Computed values

Calculations on a thin film exposing the (100) face of Sc₄Ga₂O (approximately 8 Å thick, indexed in the ordered unit cell, with Al on the outermost Sc sites) with GGA-PBEsol yield a density of states within about 0.2 eV of the Fermi level of 0.719 states/eV per atom.

With v2-sregTM, we obtain for a thin film exposing the (0001) face of Ir₂In₃ (around 11 angstroms thick, outermost indium swapped out for zinc) a density of states within about 0.2 eV of the Fermi level of 0.450 states/eV per atom.

With EV93, we obtain for the (110) surface of CoAgAl [I4mm, tetragonal] (8.2 Å thick) a density of states within about 0.2 eV of the Fermi level of 0.755 states/eV per atom.

Calculations on the (100) surface of Ba₈Ca [I4/mmm, tetragonal] (12.8 Å thick) with r2SCAN+SOC yield a density of states within about 0.2 eV of the Fermi level of 1.740 states/eV per atom.

With r2SCAN+SOC, we obtain for the (110) surface of NbW₂Ge₂Si₄ [I4mm, tetragonal] (6.9 Å thick) a density of states within about 0.2 eV of the Fermi level of 0.622 states/eV per atom.

Calculations on the (001) surface of Pd₅Ag₂ [C2/c, monoclinic] (10.7 Å thick) with r2SCAN+SOC yield a density of states within about 0.2 eV of the Fermi level of 1.441 states/eV per atom.

With r2SCAN+SOC, we obtain for the (100) surface of Hf₄Rh₃Zn [I4/mmm, tetragonal] (11.6 Å thick) a density of states within about 0.2 eV of the Fermi level of 0.594 states/eV per atom.

With mBEEF, we obtain for the (100) surface of Hf₂NiSi₂ [P4/mbm, tetragonal] (9.2 Å thick) a density of states within about 0.2 eV of the Fermi level of 0.461 states/eV per atom.